First-principles data

A substitutional lithium impurity at the magnesium site in ordered Mg₀.₅Cd₀.₅SiP₂ in I4̄, #82 was studied in r2SCAN with HSE06 band edges (remark: further charges may be stable), where its transition level above valence band (0/-1) equals 0.20 eV and its transition level below conduction band (0/-1) equals 1.91 eV.
Within DFT-r2SCAN, the (100) surface of Ni2TiIn in Fm-3m (ending in TiIn over 2 Ni and, on the other side, ending in 2 Ni over TiIn) is found to have a mean surface energy of 2.17 J/m² and a mean tensile surface stress averaged over directions of 2.8 N/m.